potassium manganate(VII) (KMnO4) (I41/a); DD-RSH-CAM; theoretical excess of the smallest direct bandgap over the fundamental bandgap at the DD-RSH-CAM level 0.05 eV
Cs$_3$NiO$_2$(O$_2$)$_2$ (No. 2); r2SCAN+U; theoretical density 4.00 g cm⁻³; ΔE vs. competing phases 17 meV per atom
TlLaSe$_2$ (No. 164); HSE06 hybrid DFT; volume 32.9 Å³/atom
CdMnCl$_4$ (No. 43); r2SCAN+U; volume 23.8 Å³/atom
LiRhTiO$_4$ (No. 26); r2SCAN meta-GGA; volume 10.3 Å³/atom
TlRaAlF$_6$ (No. 129); r2SCAN meta-GGA; theoretical density 6.41 g cm⁻³; ΔE vs. competing phases 14 meV per atom; E$_{coh}$ per atom 4.94 eV per atom
EuZnIO$_6$ (No. 149); r2SCAN meta-GGA; highest magnetic moment on any atom 6.01 μ_B; μ$_{0M}$ 0.60 T; magnetic energy difference ΔE = E$_{other}$ − E$_{FM}$ (lowest-energy other order) 2 meV per magnetic atom
ScRe2 (Fd-3m); r2SCAN meta-GGA; elastic shear modulus 72.4 GPa; modulus of elasticity 197 GPa
Ta$_3$Co$_2$SiB$_2$ (No. 63); DFT (PBE); ΔH$_f$ -0.63 eV per atom
FeGa2S4 (I-4); r2SCAN+rVV10; total magnetic moment per atom 0.00 μB per atom
TaSeBr (No. 2); r2SCAN meta-GGA; total magnetic moment per atom 0.00 μB per atom
KInO$_2$ (No. 166); DFT (PBE); ΔH$_f$ -1.55 eV per atom